Computed values

[SevenNet-0 (machine-learned potential)] TlAu2Sb in Pm: atomic volume = 24.0 A^3/atom
[MACE-MPA-0 (machine-learned potential)] YCoGa2 in Cmcm: Hill-averaged shear modulus G_H = 44.72 GPa, aggregate Young's modulus Y (VRH) = 114.4 GPa, Poisson's ratio (Voigt–Reuss–Hill average) = 0.279, longitudinal sound velocity v_l (polycrystalline) = 4.591 km s⁻¹, isotropic aggregate V_S = 2.541 km s⁻¹, Debye temperature (elastic) = 326.4 K
[DFT-HSE06] La₂Pt₄Zn₃Ag in C222, orthorhombic: atomic volume = 20.0 A^3/atom
[DFT-r2SCAN] TaHf₂MoCo₂ in Fmm2, orthorhombic: atomic volume = 15.8 A^3/atom
[DFT-HSE06] Ba₄AsP₁₁ in P1, triclinic: theoretical E_gap = 2.04 eV
[DFT-HSE06] trigonal BaSi₂, uniaxial [0001] strain of +2.4%, laterally clamped: electronic density of states near the Fermi level (within about 0.2 eV) = 0.182 states/eV per atom, Fermi velocity averaged over the Fermi surface = 6.046 10⁵ m/s, uniaxial normal stress (compression negative) = 2.015 GPa
[DFT-r2SCAN] TiNi₂Al in P6₃/mmc, hexagonal: bulk resistivity at room temperature = 26.0 μΩ·cm
[DFT-r2SCAN] MgIn₂ in Cmmm, orthorhombic: atomic volume = 23.8 A^3/atom
[DFT-HSE06] Rh2Al3 in P-3m1: atomic volume = 15.2 A^3/atom
[DFT-HSE06] HfCu₄Zn in F-43m, cubic: electronic density of states near the Fermi level (within about 0.4 eV) = 0.178 states/eV per atom
[DFT (LDA)] Nb₅TaSn₂ in P-4m2, tetragonal (remark: doubtful: it includes the strain energy of another functional's geometry): formation energy per atom = -0.18 eV per atom
[DFT-HSE06] Fr₂NaGaF₆ in Fm-3m, cubic, cell parameters taken from Fr₂NaInF₆: theoretical E_gap = 7.46 eV